DFT results

According to PBEsol with a finer k-mesh on r2SCAN+rVV10 geometries, a shorted BaTiO3 FeCAP (P4mm phase, (001) orientation) with SrO-terminated SrRuO3(001) on both sides (17 cation planes thick, ending in TiO2, cubic perovskite SrRuO3 strained to fit the film, abrupt single-domain model, with Hf in place of all the outermost cations at its top interface, polarized toward the top interface) (remark: the same calculation in HSE06 missed its lab check; a band edge may be pinned at the Fermi level) has a conduction-band offset from the electrode Fermi level (P away from the interface) of 0.87 eV, an EC − EF at the interface that the polarisation points towards of 0.15 eV, a Schottky barrier for holes ΦBp (P away from the contact) of 0.94 eV and a hole Schottky barrier height with polarization pointing toward the interface of 1.65 eV.

At the r2SCAN on r2SCAN+rVV10 geometries level, a Mo atom (in Cl4HMoO; bonded to O and 4 Cl, and to O of the surface) of the adsorbed product of the step O-H* + MoOCl4 → O-MoCl4(OH)* on (101) surface of α-cristobalite SiO2 with a single-silanol density of 4.9 nm⁻² (surface concentration Γ = 0.61 nm⁻²) (remark: the product may have lower forms) shows a ground-state q_Bader(Mo) of 2.52 e.

According to rev-vdW-DF2, the reaction Mo((CH3)3CN)2* + O* → Mo(CH3C(CH2)(CH3)N)((CH3)3CN)* + OH* on Mo(111) (remark: this method missed its lab check) has a ΔE‡ from the separately adsorbed reactants of 0.98 eV.

At the HSE06 level, an adatom of C on free-standing monolayer 2H-MoTe2 (remark: the same atoms are lower as another defect; such sites, shapes and spins missed their lab check) shows a C atom height h relative to the outer atomic plane of the sheet at charge +1 of 0.02 Å, a q_Bader(C), charge state +1 of -1.24 e, a net magnetic moment from spin at q = 0 of 2 Bohr magnetons, a nearest-neighbor C–Mo distance in charge state 0 of 2.07 Å, a q_Bader(C), charge state 0 of -1.25 e and a nearest-neighbor C–Mo distance in charge state -1 of 2.05 Å.

At the RPBE//r2SCAN+rVV10 level, the removal of one surface atom as Cu(g) on O-covered Cu(100) at a coverage of 3.9 O atoms/nm², starting from the clean surface (1.01 nm² surface cell) (remark: not checked against measurements; an upper bound) shows an E_removal (easiest site found, any ligands from the surface) of 3.43 eV.

At the rev-vdW-DF2//r2SCAN+rVV10 level, BF3(ads) on bare monoclinic-phase HfO2(-111) (not dissociated, surface concentration 0.76E14 cm-2) (remark: not checked against measurements) shows an adsorption energy, defined as E(adsorbate/surface) − E(surface) − E(free adsorbate) of -2.15 eV.

According to harmonic transition-state theory on r2SCAN+rVV10//rev-vdW-DF2, CH3C(O)C(CH)CH2* + O* → CH2C(CH)C(CH2)O* + OH* on Ru(10-11) (remark: the same calculation in rev-vdW-DF2 missed its lab check on barriers; the barrier may be too low, as DFT didn't follow the whole path) has a 200 °C forward rate constant per site at unit coverages, log10(k/s⁻¹) of -0.6, a 300 °C forward rate constant per site at unit coverages, log10(k/s⁻¹) of 1.7, a 400 °C forward rate constant per site at unit coverages, log10(k/s⁻¹) of 3.4 and a base-10 logarithm of the per-site reverse rate constant in s⁻¹ at 300 °C and unit coverages of 3.5.

According to r2SCAN molecular dynamics, one impact of a neutral 4 eV Xe atom on clean Pt(111) (45° off-normal incidence, aimed along a line 1.59 Å from one top-layer Pt atom and 1.69 Å from another, substrate temperature 0 K, depths relative to the highest substrate atom, negative above it) (remark: one trajectory, not a mean) has a substrate kinetic energy Ek at 1.3 fs of 0.00 eV, a substrate kinetic energy Ek at 27.2 fs of 0.00 eV, a substrate kinetic energy Ek at 53.6 fs of 0.00 eV, a substrate kinetic energy Ek at 80.2 fs of 0.00 eV, a substrate kinetic energy Ek at 107.7 fs of 0.02 eV and a substrate kinetic energy Ek at 137.3 fs of 0.22 eV.

At the PBEsol on rescaled RPBE geometries level, F bound to a monovacancy in Ni (Fm-3m) (FM order, 9 Ni around F, vacancy creation included, F from HF decomposition with H2 evolution) (remark: not checked against measurements) shows a dissolution energy neglecting zero-point vibrations of 3.47 eV and a solution energy including RPBE zero-point energy of 3.38 eV.

At the ωB97M-V/SMD//B3LYP-D4 with no outer waters level, aqueous [Ce(HO2)(H2O)6]²⁺ (distorted square antiprismatic, doublet, ligand bound by 1 O and 1 OH, protonated at coordinated O; ligand, in any protonation state: peroxide) shows an IAO charge on Ce of 1.49 e, an IAO charge on the HO2 ligand of -0.47 e, an average net charge per water ligand from IAO population analysis of 0.16 e, an IAO charge on the most positive H of 0.430 e and a Ce spin population of 1.01.

According to HSE06, interstitial H near the interface of Al2O3 on As-terminated In0.5Ga0.5As(001) (9.2 Å into the In0.5Ga0.5As from interface 1, the upper As-terminated (001) face of In0.5Ga0.5As against Al2O3, bonded to 1 As + 1 In at charge +1, bonded to 1 Ga at charge -1) (remark: one site in one model) has a total spin magnetization in charge state 0 of 1 Bohr magnetons, a H–As bond length, the shortest bond of the H atom, in charge state 0 of 1.7 Å, an atomic charge of H in the intrinsic atomic orbital basis, charge state 0 of -0.07 e and a max. Hirshfeld spin per atom (As, q = 0) of 0.30 Bohr magnetons.

At the r2SCAN-D4//ωB97X-D3(BJ) level, the removal of CO from gaseous GaCl3(CO) to leave GaCl3 (remark: not checked against measurements) shows a bond dissociation energy at 0 K of 0.36 eV.

At the CCSD(T)//ωB97X-D3(BJ) level, the gas-phase ion-pair dissociation e⁻ + BiI2 → BiI⁺ + I⁻ + e⁻ (remark: not checked against measurements) shows a thermochemical onset at 0 K of 6.40 eV.

At the r2SCAN+rVV10 level, the reaction Cl* + H* → HCl(g) (recombinative desorption) at the two atoms of one dimer (Ge-Cl and Ge-H) on otherwise clean Ge(001)-2×1 with its in-plane lattice constant strained by −1.5% (2.48 nm² surface cell) (remark: this method missed its lab check on barriers) shows an activation energy of 1.64 eV, a reverse activation energy from the adsorbed products of 0.03 eV and an overall activation energy, largest rise from any state to a later one, with desorption included of 1.93 eV.

According to r2SCAN-D4//ωB97X-D3(BJ), gaseous SiHMe2Cl (name: chlorodimethylsilane) (remark: not checked against measurements; the ion is at best metastable) has a VDE of the anion of 1.83 eV.

At the r2SCAN level, InP (F-43m) (in tension along [100], other stresses relaxed) shows a relative change in volume ΔV/V0 under 30% tensile strain of 13.6 %, a relative change in volume ΔV/V0 under 32.5% tensile strain of 14.5 %, a relative change in volume ΔV/V0 under 35% tensile strain of 15.2 %, a relative change in volume ΔV/V0 under 37.5% tensile strain of 15.3 % and a relative change in volume ΔV/V0 under 40% tensile strain of 14.0 %.

According to PBEsol on r2SCAN geometries, Ti(W) in WSi2 (I4/mmm) (Δμi ≤ 0 and vacancy E_f ≥ 0 as the only bounds on the rich limits, no limits from other compounds) (remark: not checked against measurements; may not be converged with the cell's size) has a dissolution energy of Ti from bulk Ti (W-rich) of -0.42 eV and a dissolution energy of Ti from bulk Ti (Si-rich) of -1.76 eV.

According to HSE06 on r2SCAN geometries, an In atom (bonded to 5 O at 2.03 to 2.29 Å) in amorphous InGaZnO4 of low density (5.53 g/cm³) (defect-free, quenched sample 4) (remark: such values missed their lab check, which had only other elements; a learned potential made the glass) has a QCC C_Q for In-115 of -227 MHz.

At the harmonic transition-state theory on optB88-vdW//rev-vdW-DF2 level, the reaction PH3* → PH2* + H* on Al/Ni-terminated NiAl(110) (remark: the same calculation in rev-vdW-DF2 missed its lab check on barriers) shows a log10 kf(200 °C) in s⁻¹ of 8.9, a log10 kf(300 °C) in s⁻¹ of 9.5, a log10 kf(400 °C) in s⁻¹ of 9.9, a base-10 logarithm of the per-site reverse rate constant in s⁻¹ at 300 °C and unit coverages of 7.9 and a log₁₀ of the surface reaction probability per collision from the gas phase at 300 °C of 0.0.

According to r2SCAN with HSE06 band edges, Ni(i) in 4H-SiC (remark: a lower state may be missing; less sure for a partly filled d or f shell; a charge may not be stable; the host's gap may be too narrow) has a double donor level (2+/1+) above Ev of 0.29 eV and a double donor level (2+/1+) below Ec of 2.85 eV.

At the LAK on r2SCAN geometries level, a Zn atom (bonded to 5 O at 1.92 to 2.47 Å) in amorphous 1:3:6 indium-gallium-zinc oxide (defect-free, melt-quenched sample 4) (remark: such values missed their lab check; a learned potential made the glass) shows a ⁶⁷Zn NQCC (C_Q) of -19.6 MHz.

According to harmonic transition-state theory on optB88-vdW//rev-vdW-DF2, the reaction CH2CH* → C2H2* + H* on Si-terminated Mo5Si3(110) (remark: the same calculation in rev-vdW-DF2 missed its lab check on barriers; the barrier may be too low, as DFT didn't follow the whole path) has a log10 kf(200 °C) in s⁻¹ of 5.6, a log10 kf(300 °C) in s⁻¹ of 6.9, a log10 kf(400 °C) in s⁻¹ of 7.7 and a base-10 logarithm of the per-site reverse rate constant in s⁻¹ at 300 °C and unit coverages of 3.4.

At the HSE06 level, LaRh3Si2 (P6/mmm) (remark: not checked against measurements; the lattice has imaginary phonons at 295 K in one or more functionals) shows a combined area of the spin-up and spin-down Fermi surfaces of 16.1 Å⁻², an average Fermi velocity of 9.83 ×10⁵ m/s and a Fermi-level DOS per atom of 0.178 states/(eV atom).

According to one-shot HSE06 on r2SCAN+rVV10 orbitals and geometries, a freestanding (001)-oriented Hf0.5Zr0.5O2 thin film 6 cation layers thick, cut from the ferroelectric orthorhombic Pca2_1 phase (polar axis ∥ c, alternating Hf/Zr planes, 1 HF added per face per 26 Å², +/− faces from as-cut P) (remark: not checked against measurements) has a total energy of the corresponding bulk phase relative to the bulk m-phase (P21/c) of 66.7 meV per cation.

According to r2SCAN+rVV10, Ti(OMe)4 adsorbed on bare CoSi2(111), ending in a Si-Co-Si trilayer (not dissociated, surface concentration 0.91E14 cm-2) has a Q_Bader(adsorbate), net of -0.86 e and a work function shift upon adsorption of -2.16 eV.

According to ωB97M-V//ωB97X-D3(BJ), O loss from GeOBr2⁺ to give GeBr2⁺ in the gas phase (remark: not checked against measurements) has a 0 K dissociation energy of 2.93 eV.

At the HSE06 level, ThSi2-type BaGe2 (cell and coordinates from the r²SCAN meta-GGA) shows a (ρ₀λ)_a, constant mean free path of 29.0 ×10⁻¹⁶ Ω m², a ρ₀λ product along c (constant mean free path approximation) of 47.3 ×10⁻¹⁶ Ω m² and a ratio λ/⟨σ⟩ of mean free path to direction-averaged conductivity (constant λ) of 33.3 ×10⁻¹⁶ Ω m².

According to a mean-field microkinetic model on rev-vdW-DF2 (worse than guessing on published processes), the Ti(CH3)Cl3/Si2H6 thermal ALD process for TiSi2 on Si-terminated TiSi2(111) (C54 phase) (doses: 10 Pa for 2 s then 100 Pa for 10 s, with 5 s purges) (remark: this model missed its lab check; the model has no sink for the precursor's carbon, so any that stays limits growth; saturation is unsure, as dense layers rebuild the surface; no growth of TiSi2, with solid SiC favoured; that may be false, as this functional puts deposition too far uphill) has a net Si gain per ALD cycle at a substrate temperature of 300 °C of 0.00 atoms/nm² and a net Ti gain per ALD cycle at a substrate temperature of 300 °C of 0.00 atoms/nm².

According to PBEsol + Boltzmann transport with a constant mean free path, Li5Ni3N3 (P-62m) (cell and coordinates from the r²SCAN meta-GGA) (remark: the same calculation in r2SCAN missed its lab check; so anisotropic that a polycrystal's value can lie far from the mean; numerically unsure, as it hardly conducts in one direction) has a Hall carrier density at 295 K from the absolute value of the average Hall coefficient of 1.09 ×10²² cm⁻³.

At the RPBE on rescaled r2SCAN geometries level, a free-standing 0.78 nm thick (001) film of MoSi2 (I4/mmm) (6 atomic layers, both faces Si-terminated and cut 1.29 Å above the next Mo layer, with 9.7 H atoms/nm² adsorbed in an ordered layer on the top face, 300 K, current along [110]) (remark: not checked against measurements; for the clean film: very sensitive to the Fermi level) shows a ballistic conductance relative to the clean film along the same crystal direction of 1.91.

According to rev-vdW-DF2, the reaction Ir(MeCp)(chd)* + O* → Ir(cyclo[C(CH2)CHCHCHCH])(chd)* + OH* on Ir(111) (chd: 1,3-cyclohexadiene) (remark: this method puts whole depositions too far uphill) has a ΔE of reaction with adsorbates at infinite separation of -2.56 eV.

According to scalar-relativistic ωB97M-V, a two-atom system of uncharged Cs and Tl in free space (zero of energy at infinitely separated atoms, lowest electronic state obtained) (remark: not checked against measurements; lacks spin-orbit coupling, which matters here) has an interaction potential at an internuclear distance of 2 Å of 9.668 eV, an interaction potential at an internuclear distance of 2.2 Å of 4.850 eV, an interaction potential at an internuclear distance of 2.4 Å of 2.264 eV, an interaction potential at an internuclear distance of 2.6 Å of 0.874 eV, an interaction potential at an internuclear distance of 2.8 Å of 0.154 eV and an interaction potential at an internuclear distance of 3 Å of -0.181 eV.